When TaB2 (P6/mmm) is measured, the Debye temperature is 545 K. At the r2SCAN level, hexagonal TaB₂ shows an elastic Debye temperature of 642.5 K.

At the SG4 level, AlZn₂NaSe₄ (No. 121) shows an elastic Debye temperature of 218.0 K.

According to r2SCAN, MgAu₃ (No. 139) has an elastic Debye temperature of 187.7 K.

At the HSE06 level, NbZrLaO₆ (No. 163) (in the unit cell of LaTiNbO₆) shows an elastic Debye temperature of 444.3 K.

At the PBEsol level, FePt2Mn (Pmmm) (remark: not the ground state) shows an elastic Debye temperature of 330.9 K.

According to PBEsol, ordered Li₃As₀.₅Sb₀.₅ (No. 187) has an elastic Debye temperature of 392.0 K.

At the BEEF-vdW level, CoCuIn (I4mm) shows an elastic Debye temperature of 294.8 K.

At the vdW-DF2 level, AgSr₂LiO₄ (No. 123) shows an elastic Debye temperature of 378.8 K.

At the HSE06 level, WRhNi2 (P4/mmm) shows an elastic Debye temperature of 348.2 K.

At the HSE06 level, AlCuNi₂ (No. 123) shows an elastic Debye temperature of 476.4 K.

According to r2SCAN, AlLi₂BSe₄ (No. 82) has an elastic Debye temperature of 307.4 K.

At the PBEsol level, ScYCs₂Te₄ (No. 164) shows an elastic Debye temperature of 183.2 K.

According to r2SCAN, Sr₃As₂ (No. 164) (remark: doubtful: it relaxed to a cell whose proportions differ from the given one's by over 8%) has an elastic Debye temperature of 180.8 K.

At the r2SCAN level, MgS (No. 160) shows an elastic Debye temperature of 377.6 K.

According to PBEsol, CoCsS₂ (No. 160) (in the unit cell of CsIrS₂) has an elastic Debye temperature of 301.7 K.

According to LDA, CoRu₃Sc₂ (No. 166) has an elastic Debye temperature of 376.1 K.

At the r2SCAN level, PbTiTeO6 (P-6c2) shows an elastic Debye temperature of 347.7 K.

According to SG4, BiNa₂Tl (No. 59) has an elastic Debye temperature of 171.6 K.

At the r2SCAN level, BiCuSr (No. 187) shows an elastic Debye temperature of 217.4 K.

According to vdW-DF2, Pb₂ZnS₂Se (No. 5) has an elastic Debye temperature of 167.7 K.

At the PBEsol level, NiLa₂Sb (No. 62) shows an elastic Debye temperature of 217.6 K.

According to r2SCAN, Pb₂BO₃Br (No. 150) has an elastic Debye temperature of 187.7 K.

According to PBEsol, BiSr₂SbO₆ (No. 12) has an elastic Debye temperature of 358.1 K.

At the PBEsol level, ordered Cs₀.₇₅Na₀.₂₅O₂ (No. 12) shows an elastic Debye temperature of 161.9 K.

According to PBEsol, MgLiBN₂ (No. 119) has an elastic Debye temperature of 517.8 K.

At the HSE06 level, MnP-type PdSi shows an elastic Debye temperature of 383.3 K.

At the r2SCAN level, NbV2Ge2Si4 (Fmm2) shows an elastic Debye temperature of 631.7 K.

According to LDA, MgRb₂Cl₂Br₂ (No. 139) has an elastic Debye temperature of 182.4 K.

At the PBEsol level, ZnTi₂Zr₂ (No. 65) shows an elastic Debye temperature of 303.5 K.

At the PBEsol level, TiNbW2Al12 (Pmmm) shows an elastic Debye temperature of 553.7 K.

At the HSE06 level, CuIr (No. 141) shows an elastic Debye temperature of 328.2 K.

At the MACE-MPA-0 (machine-learned potential) level, VAu6Li (P4/mmm) shows an elastic Debye temperature of 178.1 K.